Computed values

With PBEsol at r²SCAN's lattice, we obtain for interstitial N in wurtzite AlN (No. 186) (charge 0, Cs symmetry, local vibrational mode: the only one, mainly a stretch of N-N) a mode frequency (harmonic) of 1230 1/cm.

Calculations on the band of the Si-O stretch of OH bonded to Si (mixed with the motion of the slab's own bonds; 3 modes per cell) at the reacting site after the step Al-O-H* + HfCl4 → Al-O-HfCl3* + HCl (earlier: AlMe3 monomer binds at O-H and loses Me as CH4, then H2O replaces the grafted group's Me with OH, releasing CH4 (twice)) on α-cristobalite SiO2(101) surface with 4.9 single silanol groups per nm² (1.6 nm² cell) with r²SCAN+rVV10 (remark: such values missed their lab check in r2SCAN+rVV10; the product may have lower forms) yield an intensity-weighted centroid of the harmonic frequencies of 969 1/cm and a harmonic freq. (deuterated, H → D) of 948 1/cm.

Calculations on the band of the umbrella of CH3 bonded to N (mixed with the antisymmetric deformation of CH3 bonded to N; 2 modes per cell) at the reacting site before the step NMe2* → MeN=CH2* + H* (earlier: NMe2 is adsorbed alone) on bare Ru(0001) (1.0 nm² cell) with PBEsol (remark: such values missed their lab check in r2SCAN+rVV10) yield an intensity-weighted centroid of the harmonic frequencies of 1386 1/cm.

Calculations on P on S's site in zinc-blende ZnS (F-43m) (charge +3, C1 symmetry, further mode above the host's phonon bands: the 2nd highest of 3 calculated, largest on an S with 4 Zn as neighbours) with r²SCAN (remark: the defect has a further local mode, which wasn't calculated; the cell may be too small) yield a mode frequency (harmonic) of 393 1/cm.